Simulation summary

A neutral O atom on As's site in clean GaAs(001)-c(4×4)β (1.28 nm² cell) was studied in RPBE//r2SCAN+rVV10 (remark: r2SCAN+rVV10 missed its lab check; includes a rearrangement of the surface; the dopant has lost some of that site's bonds), where its surface segregation energy relative to the eighth atomic layer (negative when favoured) equals 0.27 eV, its segregation energy from the eighth atomic layer to the second atomic layer (a fourfold site next to two anions) (negative if favourable) equals -0.47 eV, its segregation energy from the eighth atomic layer to the second atomic layer (a threefold site next to one anion) (negative if favourable) equals -0.96 eV and its energy of segregation from the 8th to the 6th atomic layer (negative when favoured) equals -0.08 eV.